formula	space group	case	method	remark	result
Pt	-	-	PBE	-	near-Fermi-level density of states (DOS, window half-width ≈ 0.2 eV) 1.903 states/eV per atom; mean Fermi speed 4.071 10⁵ m/s
Ta2O5	Cmmm	N substituting for O (site 1 of 3), 1 in 20	PBEsol	-	total magnetization of the cell 1 Bohr magnetons; largest local magnetic moment (spin contribution) 0.496 Bohr magnetons
ZrO2	P42/nmc	P substituting for O, 1 in 16	r2SCAN	-	total magnetization of the cell 1 Bohr magnetons; largest local magnetic moment (spin contribution) 0.280 Bohr magnetons
TaSi	P63/mmc	-	PBE	-	near-Fermi-level density of states (DOS, window half-width ≈ 0.2 eV) 0.797 states/eV per atom
4H-NbSe2	-	2D form, number of layers: 4	PBE+D3(BJ)	-	cleavage energy E_cl 0.69 J m-2
GaN	-	B_Ga defect, 1-in-18 replacement	WC	doubtful: it includes the strain energy of another functional's geometry	energy of substitution 0.23 eV
ordered RuP0.5Sb0.5	Pmn21	(010) surface plane, 19.4-Å-thick slab	PBE	-	work function Φ 4.35 eV
PdSeS	Pca21	(100) surface plane, 5.7-Å-thick slab	HSE03	-	work function Φ 5.21 eV
ordered Cs0.5Rb0.5Cl	P4/mmm	(110) surface plane, 10.1-Å-thick slab	PBEsol	-	⟨d_NN⟩ 3.301 Å; film thickness (nucleus to nucleus) 6.863 Å; minimum distance between any two atoms 3.236 Å
1T-HfS2	P-3m1	sheet, 3 layers	r2SCAN+D3(BJ)	-	E_vac − E_CBM 5.12 eV
ordered InAs0.5P0.5	P-4m2	Se_P defect (site 1 of 2), 1-in-6 replacement	PBEsol	-	energy of substitution 0.10 eV
AlInGa4P4As2	Cm	-	HSE06@PBE	-	calculated band gap 1.99 eV
Sr3Fe2O5Br2	I4/mmm	Cd substituting for Fe, 1 in 4	r2SCAN+rVV10	not the ground state	total magnetization of the cell 13.96 Bohr magnetons; largest local magnetic moment (spin contribution) 3.732 Bohr magnetons
Y2ScNbO7	Cm	(010) surface plane, 4.8-Å-thick slab	PBE	-	surface energy σ 1.22 J m-2
O3-type NaCrS2	-	Br_S defect, 1-in-14 replacement	PBEsol	-	energy of substitution 0.82 eV
AuSn2	Pbca	neutral Sn vacancy (site 1 of 2), 24-atom cell, Sn-rich	PW91	doubtful: it includes the strain energy of another functional's geometry	ΔE_f 0.60 eV